monoclinic ZrO₂(1̄11) bearing 2.3 terminal OH, 2.3 bridging OH and 2.3 H₂O per nm² (hydroxylated), reaction O-H* + AlCl3 → O-AlCl2* + HCl (first ligand exchange), 1.33 nm² cell
functional: r2SCAN+rVV10
remark: other bonds change too
new Al-O bond length in the product: 1.81 Å

hydroxylated α-cristobalite SiO₂(101) (single silanols, 4.9 OH/nm²), reaction O-AlEt2* + N2O → O-AlEt(OEt)* + N2 (oxidant's insertion; following O-H* + AlEt3 → O-AlEt2* + C2H6; the grafted Al is bonded to one O and one OH of the surface), 1.63 nm² cell
functional: r2SCAN+rVV10
new Al-O bond length in the product: 1.74 Å
new C-O bond length in the product: 1.42 Å

Ge(100)-(2×1), with one OH and one H on each dimer, and every OH on the same side of the row, reaction O-H* + AlMe3 → O-AlMe2* + CH4 (first ligand exchange), 1.28 nm² cell
functional: r2SCAN+rVV10
length of the newly formed Al-O bond in the product: 1.75 Å